Simulation summary

[r²SCAN] scandium tantalum carbide (Sc₄Ta₂C₅) (P2/m, No. 10) (remark: the magnetic order is undecided): maximum on-site magnetic moment = 0.03 μB, Js = 0.04 T, magnitude of the spin polarization at the Fermi level = 31 %
[r²SCAN] indium vanadium oxide (InVO₂) (C2/m, No. 12) (remark: the magnetic order is undecided): maximum on-site magnetic moment = 1.40 μB, Js = 0.40 T, magnitude of the spin polarization at the Fermi level = 74 %, E(lowest non-FM order) − E(FM) = 1 meV per magnetic atom
[r2SCAN0] MnAl₇Nb₇WO₃₂ (Pm, No. 6) (remark: the magnetic order is undecided): maximum on-site magnetic moment = 4.07 μB, Js = 0.10 T
[r²SCAN] Mn2Co (I4/mmm): maximum on-site magnetic moment = 3.41 μB, Js = 0.00 T, magnitude of the spin polarization at the Fermi level = 0.00 %, E(lowest non-FM order) − E(FM) = -180 meV per magnetic atom